Calculated properties

Within rev-vdW-DF2, the surface reaction Al(N(CH3)2)F2(ads) → AlF2(ads) + N(CH3)2(ads) on the Al termination of Al3Ta(110) is found to have a d(Al–N) at the transition state for the bond being cleaved of 2.85 Å, an abs(ν_imag) at the TS, rigid slab of 187 cm^-1, a net atomic Bader charges summed over the adsorbate in the transition state of -1.20 e and a ΔZPE‡ (forward) of -0.04 eV.

The reaction O-H* + Ru(EtCp)2 → O-Ru(EtCp)* + EtCpH (Ru(EtCp)2 = bis(ethylcyclopentadienyl)ruthenium) at a full inhibitor layer of (dimethylamino)trimethylsilane (bound by SiMe3(NMe2) + H* → SiC3H9* + C2H7N; 3.4 per nm²), less one molecule per cell, on amorphous TiO2 surface bearing 4.1 OH groups per nm² (1.46 nm² cell) was studied in rev-vdW-DF2//r2SCAN+rVV10 (remark: not checked against measurements; one patch of a glass that a learned potential made), where its apparent activation energy relative to the separated reactants equals 1.17 eV, its ΔE‡ (from the adsorbed state) equals 2.06 eV, its shift of the transition-state energy by the inhibitor, inhibited less uninhibited surface, each at its best site equals 0.72 eV, its reaction energy to the adsorbed products, relative to the separated reactants equals 0.16 eV and its E(separated products) − E(separated reactants) equals 1.51 eV.

Within r2SCAN+rVV10, an M-phase (P21/c) Hf0.5Zr0.5O2 (-101) film with 8 layers of metal ions and vacuum on both sides (Hf and Zr in alternate planes, with 3 × (O replaced by NH) on each face per 35 Å² cell) (remark: not checked against measurements; sensitive to the arrangement of H; the k-mesh can miss a band edge) is found to have a VBM depth below the mean vacuum level of the two faces of 4.79 eV, a mean electron affinity of the two faces of 0.99 eV and a calculated band-gap energy (counting any surface states) of 3.80 eV.

Within transition-state theory on optB88-vdW//r2SCAN+rVV10, tetrakis(tert-butoxo)hafnium adsorbed on a full inhibitor layer of aniline (bound by aniline + OH* → C6H6N* + H2O; 4.2 per nm²) on amorphous HfO2 surface bearing 6.7 OH groups per nm² (1.19 nm² cell, gas at 10 Pa) (remark: not checked against measurements; crowded by its periodic images; one patch of a glass that a learned potential made; with estimated vibrations) is found to have a log10 of the equilibrium fractional coverage of the molecular (non-dissociated) precursor state at 250 °C, ignoring its reactions of -4.2.

Within r²SCAN, Ni diffusion along the Σ9 (114)[1-10] symmetric tilt grain boundary in bcc W (remark: this method missed its lab check) is found to have an activation energy Q for diffusion parallel to [1-10], incl. any defect formation of 1.91 eV.

Within scalar-relativistic r2SCAN, an isolated pair of neutral Co and I atoms (lowest electronic state found, the interaction energy over the bare nuclei's repulsion) (remark: not checked against measurements; r2SCAN's free Co atom has a configuration that isn't the lowest in CCSD(T)) is found to have a screening function of the repulsive pair potential at 1 Å of 0.00762, a screening function of the repulsive pair potential at 1.1 Å of 0.00522, a screening function of the repulsive pair potential at 1.2 Å of 0.00367, a screening function of the repulsive pair potential at 1.3 Å of 0.00252, a screening function of the repulsive pair potential at 1.4 Å of 0.00169 and a screening function of the repulsive pair potential at 1.5 Å of 0.00110.

An O atom (bonded to 1 In and 3 Zn at 1.99 to 2.17 Å) in amorphous In-Ga-Zn oxide (In:Ga:Zn = 2:1:3) (defect-free, quenched sample 2) was studied in r2SCAN with semicore states (remark: such values missed their lab check; a learned potential made the glass), where its ¹⁷O quadrupole coupling C_Q (eQV_zz/h) equals 3.15 MHz.

A Zn-for-In substitution in InN was studied in HSE (remark: this method missed its lab check), where its maximum stable charge state equals 0.00 e and its lower end of the stable charge-state range equals -1 e.

electron-impact cracking of AlF2I gas to AlFI⁺ + F + 2e⁻ was studied in B2GP-PLYP-D3(BJ)//ωB97X-D3(BJ) (remark: not checked against measurements), where its thermochemical threshold at 0 K equals 14.21 eV.

Within optB88-vdW//rev-vdW-DF2, SiCl3N(CH3)2 adsorbed on Si-terminated MnP-type RhSi(011) (axes b < a < c) (remark: the same calculation in rev-vdW-DF2 missed its lab check) is found to have an energy of adsorption (negative = exothermic) of -1.11 eV and a formation energy with respect to gaseous CH4, NH3, SiH4, HCl and H2 of -2.32 eV.

substitutional W at the Si site 3.3 Å below the Ni/Si-terminated NiSi(010) surface (axes b < a < c) was studied in rev-vdW-DF2, where its W height above the topmost atoms of the clean surface equals -2.96 Å, its off-site relaxation distance of tungsten equals 0.64 Å, its minimum W–Ni interatomic distance equals 2.46 Å, its minimum W–Si interatomic distance equals 2.49 Å, its Bader charge on W equals 0.51 e and its maximum relaxation distance of any host atom equals 1.00 Å.

Within PBEsol on rescaled r2SCAN geometries, a substrate-free layer, 2.38 nm thick, parallel to the (111) plane of Au in Fm-3m (10 atomic layers) is found to have a N(E_F) of 0.293 states/(eV atom).